Y5Al3 (I4/mcm) by r²SCAN => mean Y Bader volume 19.9 Å^3, mean Al Bader volume 37.1 Å^3
Ca2AuSb (P4/mmm) by r²SCAN+rVV10 => mean Ca Bader volume 14.2 Å^3, mean Au Bader volume 34.7 Å^3, mean Sb Bader volume 39.5 Å^3
Si2C2H3Cl5 (P-1) by r²SCAN+rVV10 => mean Si Bader volume 4.5 Å^3, mean C Bader volume 12.5 Å^3, mean H Bader volume 6.5 Å^3, mean Cl Bader volume 33.0 Å^3
Rb2Pb2(CO3)3 (I213) by r²SCAN => mean Rb Bader volume 25.6 Å^3, mean Pb Bader volume 21.2 Å^3, mean C Bader volume 3.2 Å^3, mean O Bader volume 15.6 Å^3
Ca2Ir4ZnSi3 (P-4m2) by r²SCAN => mean Ca Bader volume 12.5 Å^3, mean Ir Bader volume 24.5 Å^3, mean Zn Bader volume 12.3 Å^3, mean Si Bader volume 11.2 Å^3
TlC4O2F2 (P-1) by r²SCAN => mean Tl Bader volume 28.4 Å^3, mean C Bader volume 7.7 Å^3, mean O Bader volume 15.8 Å^3, mean F Bader volume 15.2 Å^3
CsGaS3 (P21/c) by r²SCAN+rVV10 => mean Cs Bader volume 38.3 Å^3, mean Ga Bader volume 11.8 Å^3, mean S Bader volume 30.4 Å^3
Ti2MnNiPd2Al2 (P-4m2) by r²SCAN => mean Ti Bader volume 9.5 Å^3, mean Mn Bader volume 16.1 Å^3, mean Ni Bader volume 16.2 Å^3, mean Pd Bader volume 21.5 Å^3, mean Al Bader volume 7.6 Å^3
NbIrAuZn (P4mm) by r²SCAN => mean Nb Bader volume 13.3 Å^3, mean Ir Bader volume 18.5 Å^3, mean Au Bader volume 19.9 Å^3, mean Zn Bader volume 10.8 Å^3
La3Ge3Cl2 (C2/m) by r²SCAN+rVV10 => mean La Bader volume 23.1 Å^3, mean Ge Bader volume 27.1 Å^3, mean Cl Bader volume 28.3 Å^3
Nb2PtAl (P4/mmm) by r²SCAN => mean Nb Bader volume 15.1 Å^3, mean Pt Bader volume 25.1 Å^3, mean Al Bader volume 9.9 Å^3
HfTi5Fe6 (Cmmm) by r²SCAN => mean Hf Bader volume 12.8 Å^3, mean Ti Bader volume 9.5 Å^3, mean Fe Bader volume 16.2 Å^3